1. Ta2CAs (R3m): mBEEF volume 13.7 Å³ per atom
2. PdNi₂Ga (P4/mmm), under biaxial strain of -0.8% in the (110) plane: MS-PBEl volume 12.2 Å³ per atom
3. Ti₂Cr₃Mo (R3̄m): DFT-PBEsol volume 13.9 Å³ per atom
4. MgCd3Ge8 (R-3m): DFT-PBEsol volume 21.7 Å³ per atom